DFT-r2SCAN gives an O atom (bonded to 1 In, 1 Ga and 1 Zn at 1.82 to 2.04 Å) in amorphous InGaZnO4 (cooled at 270 K/ps) (defect-free, quenched sample 3) (remark: such values missed their lab check; a learned potential made the glass) a quadrupole coupling C_Q of ¹⁷O of 5.83 MHz and a field-gradient asymmetry η of 0.49.
DFT-r2SCAN gives an O atom (bonded to 1 In, 1 Ga and 1 Zn; 3.27 Å from the defect) at interstitial H (charge -1; as H on metal; nearest metals Ga at 1.6 Å, In at 2.1 Å, Ga at 2.9 Å, Ga at 3.3 Å and Ga at 3.7 Å) in amorphous In-Ga-Zn oxide (In:Ga:Zn = 2:1:1) (remark: such values missed their lab check; a learned potential made the glass; usually not the lowest form at this charge; includes a lasting rearrangement of the glass) a quadrupole coupling C_Q of ¹⁷O of 5.96 MHz and a field-gradient asymmetry η of 0.48.
LAK on r2SCAN geometries predicts that an O atom (bonded to 2 In and 2 Zn; 2.59 Å from the defect) at interstitial H (charge -1; as H on metal; nearest metals Zn at 1.7 Å, Zn at 1.7 Å, Zn at 2.5 Å, Zn at 2.7 Å and Zn at 2.8 Å) in a-In-Zn-O (cation ratio In:Zn = 1:3) (remark: such values missed their lab check; a learned potential made the glass; usually not the lowest form at this charge) has a quadrupole coupling C_Q of ¹⁷O of -2.70 MHz.
HSE06 on r2SCAN geometries predicts that an O atom (bonded to 4 In; 3.49 Å from the defect) at interstitial H (charge -1; as a hydroxyl; nearest metals In at 2.6 Å, In at 2.6 Å, In at 3.2 Å, Ga at 3.2 Å and In at 3.3 Å) in amorphous In-Ga oxide (In:Ga = 3:1) (remark: such values missed their lab check; a learned potential made the glass; it may ionize in a larger cell; metals trap two of the electrons, and in HSE06 such forms are almost never as stable as charge +1) has a quadrupole coupling C_Q of ¹⁷O of -1.75 MHz.
r2SCAN with semicore states predicts that an O atom (bonded to 2 In and 2 Ga at 1.91 to 2.31 Å) in a-In-Ga-O (cation ratio In:Ga = 1:1) (undefected host, quenched structure no. 2) (remark: such values missed their lab check; a learned potential made the glass; the sign means little, as η is near 1) has a quadrupole coupling C_Q of ¹⁷O of -2.58 MHz.
DFT-r2SCAN predicts that an O atom (bonded to 3 In and 1 Zn; 3.04 Å from the defect) at an O vacancy holding two H (charge 0; as two H on metals; the missing O was bonded to 2 In and 1 Zn; nearest metals Zn at 1.9 Å, In at 2.0 Å, In at 2.1 Å, In at 3.1 Å and In at 3.4 Å) in a-In-Zn-O (cation ratio In:Zn = 1:1) (remark: such values missed their lab check; a learned potential made the glass; includes a lasting rearrangement of the glass; the sign means little, as η is near 1) has a quadrupole coupling C_Q of ¹⁷O of 1.77 MHz and a field-gradient asymmetry η of 1.
DFT-r2SCAN gives an O atom (bonded to 3 Ga; 2.47 Å from the defect) at interstitial H (charge -1; as H on metal; nearest metals Ga at 1.6 Å, Ga at 1.9 Å, Ga at 2.6 Å, Zn at 2.7 Å and Zn at 3.2 Å) in a-Ga-Zn-O (cation ratio Ga:Zn = 2:1) (remark: such values missed their lab check; a learned potential made the glass; usually not the lowest form at this charge) a quadrupole coupling C_Q of ¹⁷O of 5.54 MHz and a field-gradient asymmetry η of 0.45.
LAK on r2SCAN geometries gives an O atom (bonded to 2 In and 1 Ga; 2.54 Å from the defect) at interstitial H (charge -1; as H on metal; nearest metals Ga at 1.7 Å, In at 1.9 Å, In at 3.0 Å, Ga at 3.0 Å and In at 3.2 Å) in amorphous indium gallium zinc oxide with an atomic ratio of In:Ga:Zn = 2:1:2 (remark: such values missed their lab check; a learned potential made the glass; usually not the lowest form at this charge) a quadrupole coupling C_Q of ¹⁷O of 3.41 MHz.
r2SCAN with semicore states predicts that an O atom (bonded to 4 Zn at 1.92 to 2.05 Å) in a-Ga-Zn-O (cation ratio Ga:Zn = 1:2) (undefected host, quenched structure no. 1) (remark: such values missed their lab check; a learned potential made the glass; the sign means little, as η is near 1) has a quadrupole coupling C_Q of ¹⁷O of 2.00 MHz.
LAK on r2SCAN geometries gives an O atom (bonded to 1 Ga and 3 Zn; 2.97 Å from the defect) at an O vacancy holding two H (charge +2; as one H on metal and a hydroxyl; the missing O was bonded to 4 Zn; nearest metals Zn at 2.0 Å, Zn at 2.3 Å, Zn at 2.3 Å, Zn at 2.3 Å and Zn at 3.5 Å) in amorphous indium gallium zinc oxide with an atomic ratio of In:Ga:Zn = 1:1:4 (remark: such values missed their lab check; a learned potential made the glass; the sign means little, as η is near 1) a quadrupole coupling C_Q of ¹⁷O of 2.31 MHz.
LAK on r2SCAN geometries predicts that an O atom (bonded to 3 Ga; 3.95 Å from the defect) at interstitial H (charge -1; as a hydroxyl; nearest metals Ga at 2.5 Å, Ga at 2.6 Å, Ga at 2.6 Å, Ga at 2.7 Å and Ga at 3.0 Å) in amorphous Ga2O3 (remark: such values missed their lab check; a learned potential made the glass; metals trap two of the electrons, and in HSE06 such forms are almost never as stable as charge +1) has a quadrupole coupling C_Q of ¹⁷O of 5.12 MHz.
LAK on r2SCAN geometries gives an O atom (bonded to 1 In, 1 Ga and 1 Zn; 2.03 Å from the defect) at interstitial H (charge -1; as a hydroxyl; nearest metals Zn at 2.5 Å, In at 2.7 Å, Zn at 2.7 Å, In at 3.0 Å and Ga at 3.1 Å) in amorphous indium gallium zinc oxide with an atomic ratio of In:Ga:Zn = 2:2:1 (remark: such values missed their lab check; a learned potential made the glass; metals trap two of the electrons, and in HSE06 such forms are almost never as stable as charge +1) a quadrupole coupling C_Q of ¹⁷O of 3.99 MHz.